Simulation summary

* InAl3As2Sb2 (space group R3m), at 6 GPa: PET-OMAD-S (machine-learned potential) lowest optical phonon at the zone centre (negative if imaginary) 30.32 cm⁻¹
* orthorhombic InGa2P2Sb (space group Imm2), ε_[010] = -2.25%, uniaxial: PET-OMAD-S (machine-learned potential) lowest optical phonon at the zone centre (negative if imaginary) 49.61 cm⁻¹
* ζ′-Au5Sn, ε_[0001] = +1.5%, uniaxial: DFT-LDA lowest optical phonon at the zone centre (negative if imaginary) 44.15 cm⁻¹
* MgSnF6 (space group Fm-3m): r2SCAN meta-GGA lowest optical phonon at the zone centre (negative if imaginary) -49.97 cm⁻¹, mean electronic relative permittivity 1.881, long-wavelength refractive index (mean over directions) 1.371, birefringence (extraordinary less ordinary index) 0.000
* tetragonal Au2AgIn2Sn (space group P-4m2): PET-OMAD-S (machine-learned potential) lowest optical phonon at the zone centre (negative if imaginary) 34.63 cm⁻¹
* rhombohedral InGaAs2 (space group R3m): DFT (PBEsol) lowest optical phonon at the zone centre (negative if imaginary) 36.16 cm⁻¹
* hexagonal Zr3AuGa5 (space group P-62m): PET-OMat-S (machine-learned potential) lowest optical phonon at the zone centre (negative if imaginary) 46.99 cm⁻¹
* trigonal SrCa2As2 (space group P-3m1): r²SCAN+D3(BJ)-ATM lowest optical phonon at the zone centre (negative if imaginary) 99.95 cm⁻¹, mean electronic relative permittivity 6.448, long-wavelength refractive index (mean over directions) 2.539, birefringence (extraordinary less ordinary index) 0.081